Calculated properties

Task: estimate the harmonic transition-state theory on rev-vdW-DF2 result for the elementary step AlI<sub>3</sub>* → AlI<sub>2</sub>* + I* on NiAl(110) (Al/Ni termination, CO precoverage 8.5 nm⁻²) (0.94 nm² cell) (remark: this method missed its lab check on clean surfaces' barriers; may be too fast, as any rise to the separated fragments isn't counted).
Answer: log10 k<sub>fwd</sub> (s⁻¹) at 200 °C 4.5, log10 k<sub>fwd</sub> (s⁻¹) at 300 °C 5.8 and log10 k<sub>fwd</sub> (s⁻¹) at 400 °C 6.7

Q: What does r2SCAN meta-GGA give for wurtzite GaN alloyed with Ca and Si at 16.7% and 16.7% of the cation sites, respectively ((0001) film at 0% biaxial strain, one quasi-random Ga32Ca8Si8N48 cell, single domain) (remark: not checked against measurements)?
A: The second-order elastic constant C11 is 279 GPa, the second-order elastic constant C12 is 120 GPa, the second-order elastic constant C13 is 96 GPa, the second-order elastic constant C33 is 282 GPa and the second-order elastic constant C44 is 77 GPa.

Q: What does HSE06 on r2SCAN+rVV10 geometries give for the AbC BcA stacking configuration of the parallel MgCl<sub>2</sub>-on-PtS<sub>2</sub> bilayer (sites lettered from the bottom, anions in capitals, strained to a common lattice) (remark: not checked against measurements)?
A: The energy of the top of the valence band measured from the vacuum level on the upper side, at 0.50 of the distance from Γ to K is -6.931 eV, the VBM weight on layer 1 from the bottom is 99 %, the VBM weight on layer 2 from the bottom is 1 %, the CBM with respect to the top-surface vacuum level (at 0.46 of the distance from Γ to M) is -4.298 eV, the layer 1 character of the conduction-band minimum (bottom layer = 1) is 99 % and the layer 2 character of the conduction-band minimum (bottom layer = 1) is 1 %.

Q: What does DD-PBE0 on HSE06 geometries give for the Nb<sub>Zr</sub>–F<sub>i</sub> pair in monoclinic ZrO<sub>2</sub> (charge -1, spin 1/2, about C1 symmetry, nucleus: O with 1 Nb at 1.99 Å and 2 Zr at 2.07 to 2.08 Å, 1.99 Å from the atom with the most spin)?
A: The ¹⁷O isotropic hyperfine coupling constant is 3.77 MHz, the A<sub>dip</sub>(¹⁷O) (A∥ = A<sub>iso</sub> + 2A_dip) is -3.87 MHz, the ¹⁷O quadrupole coupling constant is 2.15 MHz and the spin density integrated over the atom's Voronoi cell is 0.034 electrons.

Q: What does r2SCAN+rVV10//rev-vdW-DF2 give for Ir(CH<sub>2</sub>CHCH<sub>2</sub>)<sub>3</sub>* → Ir(CH<sub>2</sub>CHCH<sub>2</sub>)<sub>2</sub>* + CH<sub>2</sub>CHCH<sub>2</sub>* on Ir(211) precovered with 7.7 O atoms/nm² (1.82 nm² cell) (remark: the same calculation in rev-vdW-DF2 missed its lab check on clean surfaces' barriers)?
A: The activation barrier relative to the adsorbed reactant is 0.45 eV and the apparent activation energy relative to the gas-phase reactant is -2.18 eV.

Q: What does ωB97M-V/SMD//B3LYP-D4 give for the aqueous cleavage of the Si-H bond of SiH(NH2)2-H (a cluster model of hydrogen-rich nitride or polysilazane) by HF (3 further explicit waters, etchant at 1 mol/L, associative path) (remark: this method missed its lab check; probably overstates the barrier, as another protonated group would leave first)?
A: The activation free energy at 25 °C (largest rise from the reactants or any earlier minimum) is 83.1 kJ/mol and the log10 k (Eyring, per bond, k in s⁻¹, 25 °C, 1 M etchant) is -1.8.

Q: What does binary-encounter-Bethe (BEB) theory on Hartree-Fock orbitals with an ωB97M-V threshold give for gaseous SbO(OH)2 (name: dihydroxooxoantimony) (remark: not checked against measurements)?
A: The Maxwellian electron-impact ionization rate coefficient at T<sub>e</sub> = 2 eV is 1e-16 m³/s.

Task: estimate the HSE06 hybrid DFT result for interstitial H atom in a stack of amorphous HfO<sub>2</sub> and amorphous SiO<sub>2</sub> contacted on both sides by TiN(001) electrodes, with 1.7 additional O atoms per square nanometre (4.0 Å from the electrode's outer plane at interface 1 (with the amorphous HfO2), in the amorphous HfO2, 8.6×10¹³ per cm²) (remark: one site in one model; includes a wider rearrangement of the stack; another form of the defect shifts it differently; only its sign was checked against measurements).
Answer: electron Schottky barrier shift (positive if the effective work function rises) -0.05 eV

Task: estimate the LAK on r2SCAN geometries result for a Ga atom (bonded to 5 O at 1.87 to 1.99 Å) in amorphous Ga-Zn-O with Ga:Zn = 5:1 (defect-free, quenched sample 5) (remark: such values missed their lab check; a learned potential made the glass).
Answer: C_Q(⁷¹Ga) 22.3 MHz

Q: What does r2SCAN meta-GGA give for o-ZrO<sub>2</sub> (Pca2_1) anion-doped with S on 1.56% of the anion sublattice (stress-free, Zr32O63S cell)?
A: The mean static relative permittivity at constant strain is 26.4, the κ along the long axis a (static, fixed strain) is 22.6, the static dielectric constant along b at fixed strain is 28.6 and the static dielectric tensor component ε<sub>33</sub> at fixed strain, with 3 along the polar axis c is 28.0.

Q: What does ωB97M-V with measured sublimation enthalpies and rev-vdW-DF2's formation energy of the solid give for the reaction Ni(EtCp)2(g) + 2 SiH3N(CH3)2(g) → NiSi2(s) + 2 cyclo[C(CHCH3)CHCHCHCH](g) + 2/7 cyclo[C(CCH2)CHCHCHCH](g) + 2 HCN(g) + 57/7 H2(g) (remark: this method missed its lab check)?
A: The ΔH<sub>r</sub> at 298 K is 5.46 eV.

Q: What does HSE06 hybrid DFT give for the point defect H<sub>i</sub> in GaAl<sub>3</sub>P<sub>4</sub> [P-43m] (an ordered alloy)?
A: The shortest H–P bond length, q = +1 is 1.43 Å and the shortest H–Al bond length, q = -1 is 1.96 Å.

Q: What does G0W0@ωB97X-D3(BJ)//ωB97X-D3(BJ) give for gaseous InHCl (name: chlorohydridoindium) (remark: not checked against measurements)?
A: The binding energy of occupied level 7 counted down from the HOMO, degenerate levels counted once is 23.9 eV, the binding energy of occupied level 8 counted down from the HOMO, degenerate levels counted once is 25.4 eV and the binding energy of occupied level 9 counted down from the HOMO, degenerate levels counted once is 25.4 eV.

Q: What does r2SCAN+rVV10//rev-vdW-DF2 give for Si<sub>3</sub>H<sub>8</sub>* splitting into SiH<sub>3</sub>SiH<sub>2</sub>* and SiH<sub>3</sub>* on the (111) facet of C54-TiSi<sub>2</sub>, Si-terminated, with 5.9 I per nm² preadsorbed (1.36 nm² cell) (remark: the same calculation in rev-vdW-DF2 missed its lab check on clean surfaces' barriers; the layer has a lower arrangement that the search missed; the layer rearranges into a higher form than its reference, and a lower one may exist)?
A: The apparent activation energy relative to the gas-phase reactant is 0.80 eV.

Q: What does LAK on r2SCAN geometries give for a Ga atom (bonded to 4 O; 3.63 Å from the defect) at an O vacancy holding one H (charge +1; as H on metal; the missing O was bonded to 1 In and 2 Ga; nearest metals Ga at 1.9 Å, In at 2.3 Å, Ga at 2.5 Å, Ga at 2.8 Å and Ga at 3.5 Å) in amorphous In-Ga-O with In:Ga = 1:2 (remark: such values missed their lab check; a learned potential made the glass)?
A: The C_Q(⁷¹Ga) is -16.8 MHz.

Task: estimate the r2SCAN on HSE06 geometries result for the Sc<sub>Al</sub>–Ti<sub>Al</sub> pair in wurtzite AlN (charge -1, spin 1, about Cs symmetry, nucleus: Al with 4 N at 1.86 to 1.90 Å, 2.92 Å from the atom with the most spin, mean of 2 alike).
Answer: ²⁷Al quadrupolar coupling constant -2.27 MHz and spin density integrated over the atom's Voronoi cell 0.024 electrons

Task: estimate the HSE06 hybrid DFT result for Sc on Hf's site next to W on Hf's site in monoclinic HfO2 [P21/c] (charge -1, spin 1, about C1 symmetry, nucleus: O with 2 Hf at 2.04 to 2.10 Å and 1 W at 2.06 Å, 2.06 Å from the atom with the most spin).
Answer: ¹⁷O A-tensor eigenvalue of smallest magnitude 2.95 MHz, ¹⁷O principal hyperfine coupling constant (middle by magnitude) -3.67 MHz, largest-magnitude principal value of the ¹⁷O hyperfine tensor 7.63 MHz and core contribution to the ¹⁷O Fermi contact term 2.39 MHz

Q: What does r2SCAN meta-GGA give for Mo substituting for Si at the coincidence interface of tetragonal MoSi<sub>2</sub>(110) with N-terminated WC-type TaN(0001) (substituting for Si 0.7 Å from the interface plane, one antisite atom per 0.71 nm², matched at 4:9 surface cells, rotated by 0.1°, TaN strained by 2.8% and 2.5%) (remark: not checked against measurements; an idealized interface, with no sites tried inside the TaN; the antisite atom relaxes over 1 Å off that site)?
A: The segregation energy relative to a substitutional site in bulk MoSi<sub>2</sub> (negative = favorable segregation) is -2.05 eV.

Q: What does rev-vdW-DF2 give for a single B adatom on monolayer h-BN (remark: not checked against measurements)?
A: The adatom adsorption energy, E<sub>ads</sub> = E(slab+atom) − E(slab) − E(atom) is -0.673 eV.

Task: estimate the DD-RSH-CAM result for the point defect Gd<sub>Al</sub> in Al<sub>7</sub>BN<sub>8</sub> [Cm] (an ordered alloy, on the 4b site with 4 N neighbours at a mean 1.90 Å).
Answer: shortest Gd–N bond length, q = +2 2.16 Å, distance of the Gd atom from the lattice site, charge +2 0.78 Å, shortest Gd–N bond length, q = 0 2.15 Å, distance of the Gd atom from the lattice site, charge 0 0.06 Å, shortest Gd–N bond length, q = -1 2.20 Å and distance of the Gd atom from the lattice site, charge -1 0.12 Å

Task: estimate the r2SCAN+rVV10 result for the etch step Cl2(g) → 2 Cl (each on 2 Mo) (Cl2 breaking its Cl-Cl bond) on β-Mo<sub>2</sub>N (001), clean surface (1.44 nm² cell) (remark: not checked against measurements; no saddle was found; r2SCAN+rVV10's magnetism here may be an artefact; the surface is metastable, as it has a lower form).
Answer: forward activation energy, relative to the initial state (IS) 0.00 eV

Q: What does optB88-vdW//rev-vdW-DF2 give for the elementary step SiH<sub>2</sub>Cl<sub>2</sub>* → SiH<sub>2</sub>Cl* + Cl* on NiSi(111) (Ni/Si termination, CH<sub>2</sub>CHCH<sub>2</sub> precoverage 1.7 nm⁻²) (1.16 nm² cell) (remark: the same calculation in rev-vdW-DF2 missed its lab check on clean surfaces' barriers; the saddle is mainly another motion than the bond's breaking)?
A: The activation barrier relative to the adsorbed reactant is 0.17 eV and the reverse barrier referenced to the products adsorbed separately is 1.55 eV.

Task: estimate the r2SCAN+rVV10 result for the reaction O-Sc(C5H5)2* + H2O → O-Sc(C5H5)(OH)* + CpH (co-reactant's ligand exchange; following O-H* + ScCp3 → O-Sc(C5H5)2* + CpH; the grafted Sc is bonded to one O and one OH of the surface) on α-cristobalite SiO<sub>2</sub>(101) surface with 4.9 single silanol groups/nm² (1.63 nm² cell).
Answer: new Sc-O bond length in the product 1.90 Å and new H-O bond length in the product 0.99 Å

Task: estimate the ωB97X-D3(BJ) result for gaseous Rh(CH3CH2O)(C2H4)2.
Answer: magnitude of the dipole moment 1.85 D

Task: estimate the r2SCAN+rVV10 on rescaled r2SCAN geometries result for diffusion of interstitial chlorine in MoP [P-6m2] (on the way Cl takes a site of P and pushes that atom out) (remark: not checked against measurements; the small cell strains the saddle, raising its energy; reaching this path from the most stable site may cost more).
Answer: activation barrier for 3D migration neglecting zero-point vibrational energy 2.77 eV and ZPE-corrected 3D migration barrier (ZPE from r2SCAN) 2.74 eV

Task: estimate the PBE0-D3(BJ)/SMD//B3LYP-D4 result for the aqueous cleavage of the Si-O bond of Si(CH3)(OH)2-OSiH3 (a cluster model of a low-k organosilicate) by F⁻ (no further explicit waters, etchant at 1 mol/L, associative path) (remark: this method missed its lab check; the change with temperature is unreliable; with so few waters the barrier may be far off).
Answer: log10 k (Eyring, per bond, k in s⁻¹, 80 °C, 1 M etchant) 6.9

Task: estimate the r2SCAN+rVV10 result for the reaction O-H* + O-SiH(NMe2)2* → (O)2SiH(NMe2)* + HNMe2 (later ligand exchange; following O-H* + SiH(NMe2)3 → O-SiH(NMe2)2* + HNMe2; the grafted Si is bonded to one O of the surface) on dimerized silicon (100)-(2×1) whose dimers each carry one hydrogen atom and one OH group, the latter always on the same side of the row (1.18 nm² cell) (remark: its k-points omit Γ, so the gap may be too wide; may be largely strain).
Answer: position of the slab's highest filled level on the vacuum scale following the reaction and release of any volatile product -4.83 eV and position of the reacted slab's lowest empty electronic state relative to E<sub>vac</sub> after release of any product gas -3.28 eV

Task: estimate the HSE06 hybrid DFT result for interstitial O near the interface of Al2O3 on GaN(0001) (3.8 Å into the amorphous Al2O3 from interface 1, the Ga face, (0001), of GaN against Al2O3, bonded to 2 Al + 1 Ga at charge 0, bonded to 2 Al + 1 Ga at charge -2, Fermi level at the VBM of GaN, against O2 molecules) (remark: one site in one model; includes a wider rearrangement of the stack; the defect moves or rebonds away from this site; not checked against measurements).
Answer: formation energy, charge state -2 2.53 eV

Task: estimate the r2SCAN meta-GGA result for a Zn atom (bonded to 4 O and 1 H; to 4 O without the defect; 1.97 Å from the defect) at interstitial H (charge -1; as H on metal; nearest metals Zn at 1.6 Å, Zn at 1.7 Å, Zn at 2.0 Å, Zn at 2.7 Å and Zn at 3.4 Å) in amorphous Ga-Zn-O with Ga:Zn = 1:2 (remark: such values missed their lab check; a learned potential made the glass; usually not the lowest form at this charge).
Answer: C_Q(⁶⁷Zn) 19.5 MHz and asymmetry parameter η of the electric field gradient tensor 0.67

Task: estimate the RPBE//r2SCAN+rVV10 result for the reaction Hf* + 4 F* + 4 SiCl4(g) → Hf vacancy + HfCl4(g) + 4 SiFCl3(g) at a top Hf atom (originally bonded to 6 F) on (-111) surface of HfF<sub>4</sub> (1.78 nm² cell) (remark: r2SCAN+rVV10 missed its lab check on which materials etch).
Answer: net reaction energy per atom removed 0.21 eV

Q: What does r2SCAN+rVV10 with HSE06 band edges + a hydrogenic model with r2SCAN's band mass give for the point defect Al<sub>i</sub> in Ge<sub>4</sub>SeS<sub>3</sub> [P-1] (an ordered alloy, in the growth that favours it most, with chemical potentials relative to the elements of -2.25 eV for Al) (remark: a lower state may be missing; not checked against measurements)?
A: The energy of formation for net charge 0 with the electron chemical potential at the VBM is 3.60 eV.

Q: What does transition-state theory with Eckart tunneling on r2SCAN-D4//ωB97X-D3(BJ) give for the gas-phase ligand exchange Nb((CH3)3CN)(N(CH3)2)3 + SiH2I2 → Nb((CH3)3CN)(N(CH3)2)2I + SiH2IN(CH3)2 (remark: not checked against measurements; overstated, as the saddle lies below the reactants)?
A: The log10 of the bimolecular rate constant in cm³/(molecule·s) at 100 °C (high-pressure limit) is -13.0, the log10 of the bimolecular rate constant in cm³/(molecule·s) at 200 °C (high-pressure limit) is -13.9, the log10 of the bimolecular rate constant in cm³/(molecule·s) at 300 °C (high-pressure limit) is -14.4 and the log10 of the bimolecular rate constant in cm³/(molecule·s) at 400 °C (high-pressure limit) is -14.8.